PtTa2Se6, neutral Ta vacancy in a sheet, 27-atom cell, from the pure elements
functional: r²SCAN
defect formation energy: 5.42 eV

Al4AsSb3 (I-42m), neutral Al vacancy (site 2 of 2), 32-atom cell, from the pure elements
functional: r2SCAN+SOC
remark: doubtful: it includes the strain energy of another functional's geometry
defect formation energy: 3.11 eV

HfPt2Ag (P4/mmm), neutral C interstitial, 32-atom cell, from the pure elements
functional: MACE-MPA-0 (machine-learned potential)
defect formation energy: 2.27 eV

HfZr2TiN4 (I-4m2), neutral N vacancy (next to 2 Hf, 1 Ti and 3 Zr), 32-atom cell, from the pure elements
functional: BEEF-vdW
defect formation energy: 3.07 eV

HfZrCN (P4mm), neutral N vacancy (next to 2 Hf and 4 Zr), 48-atom cell, from the pure elements
functional: PET-OMat-S (machine-learned potential)
defect formation energy: 3.59 eV

Pb3SSeTe (P3m1), neutral Pb on the Te site (site 1 of 2), 36-atom cell, from the pure elements
functional: r²SCAN
defect formation energy: 2.55 eV

Ga3Al3P4As2 (P3m1), neutral Al vacancy (site 3 of 3), 48-atom cell, from the pure elements
functional: SCAN
remark: doubtful: it includes the strain energy of another functional's geometry
defect formation energy: 4.21 eV

Hf3Se2, neutral Se vacancy in a sheet, 20-atom cell, Hf-rich
functional: HSE
remark: doubtful: it includes the strain energy of another functional's geometry
defect formation energy: 1.23 eV

Zr2SnPtSe8 (P3m1), neutral interstitial Se, 36-atom cell, from the pure elements
functional: r2SCAN+D3(BJ)
defect formation energy: 1.60 eV

SrZrN2 (R-3m), neutral Zr-on-Sr antisite, 52-atom cell, from the pure elements
functional: r²SCAN
remark: doubtful
defect formation energy: -1.10 eV

In5GaP4Sb2 (C222), neutral In vacancy (site 1 of 3), 24-atom cell, from the pure elements
functional: r²SCAN
remark: doubtful
defect formation energy: 2.77 eV

AgSnF6 (P-1), neutral F interstitial, 32-atom cell, from the pure elements
functional: r²SCAN
defect formation energy: 0.37 eV

TiNbCo6 (Fm-3m), neutral H interstitial, 32-atom cell, from the pure elements
functional: TM
remark: doubtful: it includes the strain energy of another functional's geometry
defect formation energy: -0.37 eV

Pt3S2Se2Te2 (C2/m), neutral Se on the Te site, 27-atom cell, from the pure elements
functional: r2SCAN+D3(BJ)
defect formation energy: -0.14 eV

Ta5BGe3 (P63/mcm), neutral Ta vacancy (17-fold site), 36-atom cell, from the pure elements
functional: GGA-PBEsol
defect formation energy: 2.31 eV

InAs (P42/mnm), neutral In vacancy, 32-atom cell, In-rich
functional: SOGGA
remark: doubtful
defect formation energy: 3.24 eV

YCuZnAl2 (I4mm), neutral Al on the Y site, 25-atom cell, from the pure elements
functional: MACE-MPA-0 (machine-learned potential)
defect formation energy: 2.99 eV

Pd13Tl9 (P-3m1), neutral Pd vacancy (site 3 of 4), 44-atom cell, Tl-rich
functional: HSE
remark: doubtful: it includes the strain energy of another functional's geometry
defect formation energy: 0.62 eV

Sc8P3S4 (C2/m), neutral Sc vacancy (next to 1 P and 4 S), 30-atom cell, from the pure elements
functional: r²SCAN
defect formation energy: 2.04 eV

Sc4Ga2CN (P-3m1), neutral H interstitial, 32-atom cell, from the pure elements
functional: vdW-DF2
remark: doubtful: it includes the strain energy of another functional's geometry
defect formation energy: -0.13 eV

H2PbAlO2F3 (P-1), neutral F vacancy (next to 1 Al), 36-atom cell, from the pure elements
functional: DFT-LDA
remark: doubtful: it includes the strain energy of another functional's geometry
defect formation energy: 6.10 eV

YCoF5 (C2/c), neutral Co on the Y site, 28-atom cell, from the pure elements
functional: r2SCAN+rVV10
defect formation energy: 9.27 eV

TaPd6Te (P4/mmm), neutral C in an interstitial position, 32-atom cell, from the pure elements
functional: DFT-LDA
remark: doubtful: it includes the strain energy of another functional's geometry
defect formation energy: 1.96 eV

RhNi4CuAl6 (Amm2), neutral Cu on the Ni site (site 2 of 4), 24-atom cell, from the pure elements
functional: HSE
remark: doubtful: it includes the strain energy of another functional's geometry
defect formation energy: 0.96 eV

HgZn5Te6 (R3), neutral Zn on the Te site (site 2 of 4), 24-atom cell, from the pure elements
functional: r²SCAN
defect formation energy: 4.00 eV

Sn2Ge3 (C2/m), neutral Li in an interstitial position, 30-atom cell, Ge-rich
functional: GGA-PBEsol
defect formation energy: -0.12 eV

V3Co13 (Amm2), neutral H interstitial, 32-atom cell, V-rich
functional: WC
remark: doubtful: it includes the strain energy of another functional's geometry
defect formation energy: -0.26 eV

Ca2Pt3AuGe4 (P-4m2), neutral B in an interstitial position, 30-atom cell, from the pure elements
functional: r2SCAN+SOC
remark: doubtful: it includes the strain energy of another functional's geometry
defect formation energy: 2.22 eV

CaSn2Sb (P4/mmm), neutral interstitial Sn, 32-atom cell, from the pure elements
functional: GGA-PBEsol
defect formation energy: 1.95 eV

La3Rh9B2Ge (P-3m1), neutral Rh vacancy (14-fold site), 30-atom cell, from the pure elements
functional: r2SCAN+rVV10+SOC
remark: doubtful: it includes the strain energy of another functional's geometry
defect formation energy: 1.08 eV

TaW3Mo3N7 (Cm), neutral Mo vacancy (site 3 of 3), 42-atom cell, from the pure elements
functional: r²SCAN
defect formation energy: -1.61 eV

Ru2Rh9Pt (P4/mmm), neutral Rh vacancy (site 4 of 4), 48-atom cell, from the pure elements
functional: PET-OMat-S (machine-learned potential)
defect formation energy: 1.86 eV